Computed values

1. gas-phase silylation reaction TaF5 + SiH2Cl2 → Ta(SiHCl2)F4 + HF: ωB97M-V//ωB97X-D3(BJ) (remark: not checked against measurements; the saddle lies below the separated products) activation enthalpy at 298 K (from separated reactants, singlet path) 173.8 kJ/mol